Computed values

HSE06 predicts that Mg3HgS4 (magnesium mercury sulfide) in Cmmm has a CBM effective mass of 0.24 m_e.
PBEsol gives LuBiO4 in P2/c an atomic volume of 13 Å^3/atom.